With r2SCAN+rVV10, we obtain for the etch step Cl2(g) → Cl (held as an anion, near the surface but with no covalent bond to it) + Cl (on the site's own Ge and its neighbour Ge), with the surface's Ge-Ge parted (the first reaction of Cl2 near the Ge-Ge back bond of (*Ge)2(*GeCl)GeCl) on (2×1)-reconstructed Ge(100) carrying one Cl on every dimer atom (1.28 nm² cell) (remark: the saddle covers only part of the step) a zero-point energy correction to the activation barrier, relative to the adsorbed state of -0.01 eV and a ZPE correction to E_TS (referenced to separated reactants) of 0.01 eV.
Calculations on the nitrogen-nitrogen pair (NO–NO) in ZnGaInO4 in P2/m (Ga and Zn ordered in rows, charge -1, C1 symmetry, local vibrational mode: the highest of 2) with HSE06 at r2SCAN's lattice (remark: its lab check passed, but had no case like this) yield a ν_harm of 774 cm⁻¹.
Calculations on gaseous HfCp2Me (name: bis(cyclopentadienyl)(methyl)hafnium) with ωB97M-V without VV10//ωB97X-D3(BJ) yield a dipole moment μ of 1.65 D.
Calculations on interstitial nickel diffusion in Ta2N in P-31m with r²SCAN yield a nickel Bader net charge in the minimum-energy state of -1.16 e, a μ(Ni) in the lowest-energy state of 0.0 Bohr magnetons, a defect-induced volume change upon relaxation, lowest-energy state of 10.6 Å3, a nearest nickel-tantalum separation in the lowest-energy state of 2.32 Å and a nearest nickel-nitrogen separation in the lowest-energy state of 2.56 Å.